{"compound": "trigonal Mn3NbIn8 intermetallic", "space_group": "P3m1, #156", "system": "at a pressure of 10 GPa", "method": "DFT-PBEsol", "magnetization M [Bohr magnetons per atom]": 0.91}
{"compound": "orthorhombic Br1 Ge1 H3", "space_group": "Cmc2_1, #36", "method": "PBEsol+D3(BJ)", "hole effective mass mh* harmonically averaged over directions [m_0]": 0.856}
{"compound": "monoclinic Rh6PdCu intermetallic", "space_group": "C2/m, #12", "system": "under biaxial strain of +0.75% in the (001) plane", "method": "DFT-PBEsol", "density of electronic states g(E) within roughly 0.4 eV on either side of the Fermi level [states/eV per atom]": 1.358, "strain-induced change in total energy [meV per atom]": 2.084, "mean biaxial stress (tension positive) [GPa]": 3.208}
{"compound": "WC", "space_group": "P63/mmc", "method": "DFT-r2SCAN", "density of electronic states g(E) within roughly 0.2 eV on either side of the Fermi level [states/eV per atom]": 0.555}
{"compound": "MgScAl6", "space_group": "P4/mmm", "method": "DFT-r2SCAN", "crystallographic density Dx [g/cm^3]": 2.793, "mean nearest-neighbour distance [Å]": 2.889, "lattice parameter a [Å]": 5.794, "lattice constant c [Å]": 4.093, "mean distance between the aluminum site and the 12 closest atoms [Å]": 2.896}
{"compound": "trigonal Co2Al2Si (cobalt aluminum silicide)", "space_group": "P-3m1, #164", "method": "DFT-PBEsol", "remark": "without LO-TO splitting", "ω_max(Γ) [cm-1]": 394}
{"compound": "rhombohedral RbCeS2 (rubidium cerium sulfide)", "space_group": "R-3m, #166", "method": "B3PW91", "maximum atom-resolved spin moment [μB]": 0.982}
{"compound": "monoclinic C8H7SbO2", "space_group": "P2_1, #4", "method": "DFT-r2SCAN", "remark": "doubtful: it includes the strain energy of another functional's geometry", "ΔEf [eV/atom]": -0.10}